First-principles data

Calculations on MgS (space group F-43m) (carriers: both) with PBEsol, with HSE06's band energies yield a full-matrix-element hole mobility along the axis where it is largest of 8 cm²/(V s), a μ(m*$_{DOS}$/m$_{0}$)^(3/2) for holes of 56 cm²/(V s), a momentum scattering time of holes of 9 fs, a p-type Seebeck coefficient magnitude predicted by that model for 10¹⁸ carriers/cm³ of 620 μV K⁻¹, an acoustic-phonon contribution to the hole resistivity, to the nearest 5% of 30 % and a HSE06 valence-band density-of-states mass of 3.53 m0.